{"formula": "amorphous In-Ga-O with In:Ga = 2:1", "case": "no defects, quench #2", "xc": "r2SCAN ΔSCF", "remark": "such values missed their lab check; a learned potential made the glass", "shift of the mean ΔBE (O 1s − In 3d) from its value in crystalline In2O3 [eV]": -0.02, "change in the mean core-level separation Eb(O 1s) − Eb(Ga 2p) compared with the β-Ga2O3 crystal [eV]": -0.40}
{"formula": "In2O3 (amorphous)", "case": "no defects, quench #1", "xc": "LAK ΔSCF on r2SCAN geometries", "remark": "such values missed their lab check; a learned potential made the glass", "shift of the mean ΔBE (O 1s − In 3d) from its value in crystalline In2O3 [eV]": -0.14}
{"formula": "a-InGaZnO4 (low density, 4.75 g/cc)", "case": "no defects, quench #4", "xc": "LAK ΔSCF on r2SCAN geometries", "remark": "such values missed their lab check; a learned potential made the glass", "shift of the mean ΔBE (O 1s − In 3d) from its value in crystalline In2O3 [eV]": 0.08, "change in the mean core-level separation Eb(O 1s) − Eb(Ga 2p) compared with the β-Ga2O3 crystal [eV]": -0.10, "shift of the mean ΔBE (O 1s − Zn 2p) from its value in crystalline ZnO [eV]": -0.19}
{"formula": "amorphous In-Ga-Zn-O (In:Ga:Zn = 1:2:1)", "case": "no defects, quench #3", "xc": "LAK ΔSCF on r2SCAN geometries", "remark": "such values missed their lab check; a learned potential made the glass", "shift of the mean ΔBE (O 1s − In 3d) from its value in crystalline In2O3 [eV]": 0.20, "change in the mean core-level separation Eb(O 1s) − Eb(Ga 2p) compared with the β-Ga2O3 crystal [eV]": -0.25, "shift of the mean ΔBE (O 1s − Zn 2p) from its value in crystalline ZnO [eV]": -0.14}
{"formula": "amorphous In-Ga-Zn oxide (In:Ga:Zn = 2:1:1)", "case": "defect-free, quenched sample 2", "xc": "LAK ΔSCF on r2SCAN geometries", "remark": "such values missed their lab check; a learned potential made the glass", "shift of the mean ΔBE (O 1s − In 3d) from its value in crystalline In2O3 [eV]": 0.04, "change in the mean core-level separation Eb(O 1s) − Eb(Ga 2p) compared with the β-Ga2O3 crystal [eV]": -0.29, "shift of the mean ΔBE (O 1s − Zn 2p) from its value in crystalline ZnO [eV]": -0.46}
{"formula": "amorphous In-Ga-Zn oxide (In:Ga:Zn = 4:1:1)", "case": "defect-free, quenched sample 1", "xc": "LAK ΔSCF on r2SCAN geometries", "remark": "such values missed their lab check; a learned potential made the glass", "shift of the mean ΔBE (O 1s − In 3d) from its value in crystalline In2O3 [eV]": 0.00, "change in the mean core-level separation Eb(O 1s) − Eb(Ga 2p) compared with the β-Ga2O3 crystal [eV]": -0.45, "shift of the mean ΔBE (O 1s − Zn 2p) from its value in crystalline ZnO [eV]": -0.49}
{"formula": "amorphous In-Ga-Zn-O (In:Ga:Zn = 2:2:1)", "case": "without defects", "xc": "LAK ΔSCF on r2SCAN geometries", "remark": "such values missed their lab check; a learned potential made the glass", "change in the mean binding-energy difference O 1s less In 3d (relative to crystalline In2O3, highest of 8 quenched samples) [eV]": 0.14, "1σ of Δ⟨EB(O 1s) − EB(In 3d)⟩ over 8 quenched samples [eV]": 0.06, "change in the mean binding-energy difference O 1s less Zn 2p (relative to crystalline ZnO, mean over 8 quenched samples) [eV]": -0.30, "change in the mean binding-energy difference O 1s less Zn 2p (relative to crystalline ZnO, lowest of 8 quenched samples) [eV]": -0.50, "change in the mean binding-energy difference O 1s less Zn 2p (relative to crystalline ZnO, highest of 8 quenched samples) [eV]": -0.15, "1σ of Δ⟨EB(O 1s) − EB(Zn 2p)⟩ over 8 quenched samples [eV]": 0.12}
{"formula": "amorphous In-Ga-Zn-O (In:Ga:Zn = 5:1:3)", "case": "no defects, quench #1", "xc": "r2SCAN ΔSCF", "remark": "such values missed their lab check; a learned potential made the glass", "shift of the mean ΔBE (O 1s − In 3d) from its value in crystalline In2O3 [eV]": -0.05, "change in the mean core-level separation Eb(O 1s) − Eb(Ga 2p) compared with the β-Ga2O3 crystal [eV]": -0.59, "shift of the mean ΔBE (O 1s − Zn 2p) from its value in crystalline ZnO [eV]": -0.55}